Simulation summary

When a neutral vacant cobalt site (next to 8 Co and 4 Cu) in Co5Cu3 (Fmm2, No. 42) (Co-rich limit, 32-atom supercell) is calculated with r2SCAN meta-GGA, the formation energy is 1.58 eV.
When a neutral native oxygen interstitial in IrCoPbO6 (P312, No. 149) (27-atom simulation cell, with respect to the elemental phases) is calculated with r2SCAN+rVV10 (remark: doubtful: it includes the strain energy of another functional's geometry), the formation energy is 1.04 eV.
When a neutral Au vacancy in TiAu2Sn (P4/mmm) (32-atom cell, from the pure elements) is calculated with DFT (PBEsol), the formation energy is 0.98 eV.
We ran MACE-MPA-0 (machine-learned potential) on a neutral hydrogen interstitial defect in Zr2TiC3 (I4/mmm, No. 139) (30-atom simulation cell, with respect to the elemental phases) and found that its formation energy is 0.35 eV.